Simulation summary

| Crystal | Space group | Method | DOS at EF [per eV per atom] |
|---|---|---|---|
| ordered Hf₀.₅Zr₀.₅Cu₃ | Pmm2 | r²SCAN | 0.54 |
| LaRuCuGa₂ | P4/nmm | r²SCAN | 0.57 |
| Nb₆V₂W | P-1 | r²SCAN | 0.94 |
| HoPdGa2 | Cmcm | r²SCAN | 0.37 |
| Ag3Zn7Ga2 | P2/m | r²SCAN | 0.24 |
| CsBa₂Mn₂H₁₁ | I4/mmm | r²SCAN | 0.091 |
| SrY5Ag6 | Cmmm | r²SCAN | 0.61 |
| Mg₁₃In₁₆ | I-43m | r²SCAN | 0.35 |
| Mg5Rh4In | P4/mmm | r²SCAN | 0.41 |
| Y₃Pt₂AuIn₃ | P-62m | r²SCAN | 0.48 |
| Ca₆CuAg₅ | Cmmm | r²SCAN | 0.82 |
| FeIr₃ | Pmmn | r²SCAN | 0.70 |
| Fe₃Zn₄ | P6₃/m | r²SCAN | 0.35 |
| CrRh3As4 | Pm | r²SCAN | 0.40 |
| FeCoGaSi | F-43m | r²SCAN | 0.21 |
| La₃Cu₂Ga₄ | C2/m | r²SCAN | 0.64 |